{"formula": "AlN(0001), with NH2 on three in four of the top Al atoms and NH3 on the rest, carrying the product of Mo(CO)6 → Mo(CO)5* + CO", "case": "reaction Mo(CO)5* + H2 → Mo(CO)5(H2) (which leaves the surface), 1.00 nm² cell, gas at 10 Pa", "xc": "transition-state theory on r2SCAN+rVV10", "remark": "not checked against measurements; the polar slab has an unscreened field", "Arrhenius activation energy of the reaction from the adsorbed state at 250 °C [eV]": 0.94, "log10 of the forward prefactor in s⁻¹ at 250 °C, with the adsorbed state as the initial state": 11.4, "log k (base 10, k in s⁻¹) for the surface reaction from the adsorbed state at 250 °C": 2.3, "lg(k_rev/s⁻¹), T = 250 °C": 8.4, "log10 γ (γ = reaction probability per collision) at 250 °C": -9.7}
{"formula": "4H-SiC", "case": "manganese-on-carbon substitution, 4H structure, C(k) site, net charge +2, spin 2S = 3, Mn off-site as in an interstitial–vacancy complex, free-carrier scattering omitted, isotropic average", "xc": "HSE06 (partly with r2SCAN force constants) + T-matrix and Boltzmann transport", "remark": "the same calculation in r2SCAN missed its lab check on dopants that give free carriers; the defect's scattering is probably a little low; leaves out scattering by the defect's spin or reorientation; from a small supercell, whose images affect the defect strongly", "defect concentration for a 10% reduction in lattice thermal conductivity at 300 K [per cm³]": 1.5e+18, "defect concentration for a 50% reduction in lattice thermal conductivity at 300 K [per cm³]": 2.8e+19}
{"formula": "perovskite-type BaSnO3", "case": "(001)-oriented film under -3% biaxial strain, space group I4/mcm", "xc": "HSE06 on r2SCAN+rVV10 geometries", "remark": "not checked against measurements", "theoretical VBM–CBM gap [eV]": 3.20}
{"formula": "monoclinic ZrO2", "sg": "P21/c", "case": "Au on Zr's site, in the growth that favours it most, with chemical potentials relative to the elements of 0 eV for Au and -9.04 eV for Zr", "xc": "r2SCAN with HSE06 band edges", "remark": "not checked against measurements", "defect formation energy of the +1 charge state for E_F at the valence band edge [eV]": 2.13, "defect formation energy of the 0 charge state for E_F at the valence band edge [eV]": 3.92, "defect formation energy of the -1 charge state for E_F at the valence band edge [eV]": 5.13, "defect formation energy of the -2 charge state for E_F at the valence band edge [eV]": 8.44, "defect formation energy of the -3 charge state for E_F at the valence band edge [eV]": 11.81, "formation energy for E_F in the middle of the band gap [eV]": 2.53}
{"formula": "amorphous HfO2 with 6.7 OH per 100 Å² of surface", "case": "HfI4 adsorbed on a full inhibitor layer of acetylacetone (enol) (bound by Hacac + OH* → C5H7O2* + H2O; 3.3 per nm²), less one molecule per cell,, slab cell with a surface area of 1.19 nm²", "xc": "ωB97M-V//r2SCAN+rVV10", "remark": "not checked against measurements; includes a rearrangement of the surface; one patch of a glass that a learned potential made", "E_ads of the molecule (negative = bound) [eV]": -1.88}
{"formula": "gaseous Ir(NH2)", "case": "name: amidoiridium", "xc": "ωB97M-V//ωB97X-D3(BJ)", "remark": "not checked against measurements; not a one-electron transition, so may not be a spectrum's first strong band", "VIE [eV]": 8.03}
{"formula": "cyclo[CH(SiI2)CHCHCHCH]/IrSi(011), Si-terminated (axes b < a < c)", "xc": "rev-vdW-DF2", "remark": "some starts fell apart, so it may be short-lived", "shortest interfacial Si–Ir bond, adsorbate Si to surface Ir [Å]": 2.33, "shortest interfacial I–Ir bond, adsorbate I to surface Ir [Å]": 3.06, "shortest interfacial C–Si bond, adsorbate C to surface Si [Å]": 1.94, "shortest interfacial C–Ir bond, adsorbate C to surface Ir [Å]": 2.35, "max. I-Si bond length (adsorbate) [Å]": 2.59, "intra-adsorbate Si–C bond length [Å]": 1.90}
{"formula": "amorphous In-Ga-O with In:Ga = 1:5", "case": "O atom (neighbours Ga at 1.81 Å (which has 3 O), Ga at 1.89 Å (4 O), In at 2.36 Å (6 O); 2.26 Å from the defect) at an O vacancy (charge +1; the missing O was bonded to 3 Ga; nearest metals Ga at 1.7 Å, Ga at 1.9 Å, Ga at 2.3 Å, In at 3.5 Å and Ga at 3.7 Å)", "xc": "LAK on r2SCAN geometries", "remark": "a learned potential made the glass; this form is never the stable one in HSE06", "N_s↑ − N_s↓ in the atom's PAW sphere [electrons]": 0.004, "spin-up minus spin-down p occupancy of the atom's PAW sphere [electrons]": 0.089}